La2CoMnO6 (space group R-3), at 600 K; r2SCAN+U; third-order anharmonic force in classically sampled thermal configurations as a percent of the harmonic force 20; percent of heat-carrying phonon scattering due to four-phonon processes 28; percentage contribution of tunneling to thermal conductivity 42
chromium vanadium molybdenum oxide CrVMo2O6 (space group R3), temperature: 600 K; r2SCAN+U; third-order anharmonic force in classically sampled thermal configurations as a percent of the harmonic force 21; percent of heat-carrying phonon scattering due to four-phonon processes 5; percentage contribution of tunneling to thermal conductivity 4
triclinic CoV2O6, temperature: 600 K; r2SCAN+U; third-order anharmonic force in classically sampled thermal configurations as a percent of the harmonic force 21; percent of heat-carrying phonon scattering due to four-phonon processes 12; percentage contribution of tunneling to thermal conductivity 30
barium nickel oxide BaNiO2 (space group Cmcm), temperature: 600 K; r2SCAN+U; third-order anharmonic force in classically sampled thermal configurations as a percent of the harmonic force 24; percent of heat-carrying phonon scattering due to four-phonon processes 21; percentage contribution of tunneling to thermal conductivity 9
BaGaAlSe4 (space group P4/nbm), at 600 K; r2SCAN+rVV10; third-order anharmonic force in classically sampled thermal configurations as a percent of the harmonic force 25; percent of heat-carrying phonon scattering due to four-phonon processes 13; percentage contribution of tunneling to thermal conductivity 9
ordered Mg0.5Cd0.5S (space group R-3m), temperature: 300 K; r2SCAN; third-order anharmonic force in classically sampled thermal configurations as a percent of the harmonic force 23; percent of heat-carrying phonon scattering due to four-phonon processes 11; percentage contribution of tunneling to thermal conductivity 13
gadolinium cadmium aluminum sulfide Gd3CdAlS7 (space group P6_3), temperature: 300 K; r2SCAN; third-order anharmonic force in classically sampled thermal configurations as a percent of the harmonic force 18; percent of heat-carrying phonon scattering due to four-phonon processes 6; percentage contribution of tunneling to thermal conductivity 17
Cs3Ac3ThSe8 (space group R-3m), at 300 K; r2SCAN+rVV10; third-order anharmonic force in classically sampled thermal configurations as a percent of the harmonic force 21; percent of heat-carrying phonon scattering due to four-phonon processes 8; percentage contribution of tunneling to thermal conductivity 11
Mg-Ti-Ni-Bi compound MgTiNi2Bi2 (space group I-42d), temperature: 600 K; r2SCAN; third-order anharmonic force in classically sampled thermal configurations as a percent of the harmonic force 22; percent of heat-carrying phonon scattering due to four-phonon processes 10; percentage contribution of tunneling to thermal conductivity 6
bismuth copper oxide BiCuO2 (space group P2_1/m), temperature: 600 K; r2SCAN+rVV10; third-order anharmonic force in classically sampled thermal configurations as a percent of the harmonic force 27; percent of heat-carrying phonon scattering due to four-phonon processes 16; percentage contribution of tunneling to thermal conductivity 12
barium tetragermanate-type BaSi4O9 (space group P321), temperature: 600 K; r2SCAN; third-order anharmonic force in classically sampled thermal configurations as a percent of the harmonic force 17; percent of heat-carrying phonon scattering due to four-phonon processes 9; percentage contribution of tunneling to thermal conductivity 27
ErCuS2 (space group Pnma), at 300 K; r2SCAN; third-order anharmonic force in classically sampled thermal configurations as a percent of the harmonic force 22; percent of heat-carrying phonon scattering due to four-phonon processes 19; percentage contribution of tunneling to thermal conductivity 9
ordered GaSe0.5S0.5 (space group P-3m1), temperature: 600 K; r2SCAN+rVV10; third-order anharmonic force in classically sampled thermal configurations as a percent of the harmonic force 24; percent of heat-carrying phonon scattering due to four-phonon processes 16; percentage contribution of tunneling to thermal conductivity 1
strontium cobalt nitride Sr3CoN3 (space group P6_3/m), temperature: 300 K; r2SCAN; third-order anharmonic force in classically sampled thermal configurations as a percent of the harmonic force 19; percent of heat-carrying phonon scattering due to four-phonon processes 5; percentage contribution of tunneling to thermal conductivity 3
AgAlSiO4 (space group I-4), temperature: 600 K; r2SCAN; third-order anharmonic force in classically sampled thermal configurations as a percent of the harmonic force 20; percent of heat-carrying phonon scattering due to four-phonon processes 21; percentage contribution of tunneling to thermal conductivity 23
copper cobalt gallium selenide CuCo4GaSe8 (space group F-43m), temperature: 300 K; r2SCAN; third-order anharmonic force in classically sampled thermal configurations as a percent of the harmonic force 15; percent of heat-carrying phonon scattering due to four-phonon processes 4; percentage contribution of tunneling to thermal conductivity 2
MnTe2S6 (space group C2/m), temperature: 300 K; r2SCAN+rVV10; third-order anharmonic force in classically sampled thermal configurations as a percent of the harmonic force 17; percent of heat-carrying phonon scattering due to four-phonon processes 11; percentage contribution of tunneling to thermal conductivity 6
yttrium indium titanium sulfide Y3In3TiS8 (space group R-3m), temperature: 300 K; r2SCAN+rVV10; third-order anharmonic force in classically sampled thermal configurations as a percent of the harmonic force 19; percent of heat-carrying phonon scattering due to four-phonon processes 25; percentage contribution of tunneling to thermal conductivity 38
BaYAgSe2S (space group Cmcm), temperature: 600 K; r2SCAN+rVV10; third-order anharmonic force in classically sampled thermal configurations as a percent of the harmonic force 29; percent of heat-carrying phonon scattering due to four-phonon processes 16; percentage contribution of tunneling to thermal conductivity 12
CoNbO4 (space group C2/m), at 300 K; r2SCAN+U; third-order anharmonic force in classically sampled thermal configurations as a percent of the harmonic force 13; percent of heat-carrying phonon scattering due to four-phonon processes 3; percentage contribution of tunneling to thermal conductivity 1
barium palladium sulfide BaPd2S4 (space group P2_1/m), temperature: 600 K; r2SCAN; third-order anharmonic force in classically sampled thermal configurations as a percent of the harmonic force 25; percent of heat-carrying phonon scattering due to four-phonon processes 13; percentage contribution of tunneling to thermal conductivity 12
gadolinium scandium oxide Gd3ScO6 (space group R-3), temperature: 300 K; r2SCAN; third-order anharmonic force in classically sampled thermal configurations as a percent of the harmonic force 14; percent of heat-carrying phonon scattering due to four-phonon processes 2; percentage contribution of tunneling to thermal conductivity 4
palladium selenide PdSe2 (space group P2_1/c), temperature: 300 K; r2SCAN+rVV10; third-order anharmonic force in classically sampled thermal configurations as a percent of the harmonic force 17; percent of heat-carrying phonon scattering due to four-phonon processes 13; percentage contribution of tunneling to thermal conductivity 1
LiAlP2S6 (space group C2/c), at 300 K; r2SCAN+rVV10; third-order anharmonic force in classically sampled thermal configurations as a percent of the harmonic force 16; percent of heat-carrying phonon scattering due to four-phonon processes 7; percentage contribution of tunneling to thermal conductivity 7
CaYbH2Cl2 (space group P4mm), temperature: 300 K; r2SCAN; third-order anharmonic force in classically sampled thermal configurations as a percent of the harmonic force 19; percent of heat-carrying phonon scattering due to four-phonon processes 10; percentage contribution of tunneling to thermal conductivity 4
BaCdAs2O7 (space group P-1), temperature: 300 K; r2SCAN; third-order anharmonic force in classically sampled thermal configurations as a percent of the harmonic force 16; percent of heat-carrying phonon scattering due to four-phonon processes 12; percentage contribution of tunneling to thermal conductivity 22
SnPO3F (space group P2_1/c), temperature: 300 K; r2SCAN+rVV10; third-order anharmonic force in classically sampled thermal configurations as a percent of the harmonic force 14; percent of heat-carrying phonon scattering due to four-phonon processes 20; percentage contribution of tunneling to thermal conductivity 14
CuScS2 (space group C2/m), at 300 K; r2SCAN; third-order anharmonic force in classically sampled thermal configurations as a percent of the harmonic force 21; percent of heat-carrying phonon scattering due to four-phonon processes 12; percentage contribution of tunneling to thermal conductivity 6
BeAl2O4 (space group Pnma), at 600 K; r2SCAN; third-order anharmonic force in classically sampled thermal configurations as a percent of the harmonic force 16; percent of heat-carrying phonon scattering due to four-phonon processes 6; percentage contribution of tunneling to thermal conductivity 11
Ta-W compound TaW (space group Fd-3m), temperature: 600 K; r2SCAN; third-order anharmonic force in classically sampled thermal configurations as a percent of the harmonic force 11; percent of heat-carrying phonon scattering due to four-phonon processes 19; percentage contribution of tunneling to thermal conductivity 0.00
Al7C3N3 (space group P6_3mc), temperature: 300 K; r2SCAN; third-order anharmonic force in classically sampled thermal configurations as a percent of the harmonic force 13; percent of heat-carrying phonon scattering due to four-phonon processes 4; percentage contribution of tunneling to thermal conductivity 1
double perovskite Y2NiMnO6, temperature: 600 K; r2SCAN+U; third-order anharmonic force in classically sampled thermal configurations as a percent of the harmonic force 20; percent of heat-carrying phonon scattering due to four-phonon processes 10; percentage contribution of tunneling to thermal conductivity 17